Q: What does HSE06 on r2SCAN geometries give for Cr_Si substitutional defect at a 90° Shockley partial with C core in silicon carbide (SiC) (space group No. 216) (Burgers vector 1/6⟨112⟩, line along ⟨110⟩, glide plane (111), core structure: glide set, with the double-period reconstruction, one defect per 12.3 Å of line) (remark: the same calculation in r2SCAN missed its lab check in Si)?
A: The defect–dislocation binding energy at E_F = E_V + 0.55 eV, positive for attraction is 0.69 eV and the defect–dislocation binding energy at E_F = E_V + 2.23 eV, positive for attraction is 1.17 eV.

Task: estimate the dielectric-dependent r2SCAN hybrid on r2SCAN geometries result for Sn_Ga substitutional defect at a 30° Shockley partial with As core in gallium(III) arsenide (GaAs) (space group No. 216) (Burgers vector 1/6⟨112⟩, line along ⟨110⟩, glide plane (111), core structure: glide set, with its core atoms paired along the line, one defect per 16.0 Å of line) (remark: the same calculation in r2SCAN missed its lab check in Si; the core shifts or is rebuilt, so it depends on the defects' spacing; includes the potential of a charged line, which depends on the cell).
Answer: binding energy to the dislocation (positive = attractive) for a mid-gap Fermi level, charge state -1 at the core and +1 in the bulk 0.14 eV

Q: What does dielectric-dependent r2SCAN hybrid on r2SCAN geometries give for O on Si's site at the 90° Shockley partial in Si (space group Fd-3m) (Burgers vector 1/6⟨112⟩, line along ⟨110⟩, glide plane (111), core structure: glide set, with the double-period reconstruction, one defect per 15.4 Å of line) (remark: the same calculation in r2SCAN missed its lab check)?
A: The defect–dislocation binding energy for q = 0, positive for attraction is 2.14 eV.